formula & space group & case & theory & remark & enthalpy relative to the R32 structure [meV/atom] \\
\hline
YAlO3 & R-3c & at a pressure of 4 GPa & LDA & doubtful: it includes the strain energy of another functional's geometry & -260.6 \\
MgSnO3 & R3c & at 5 GPa & rigid-ion Morse (force field) & - & -64.91 \\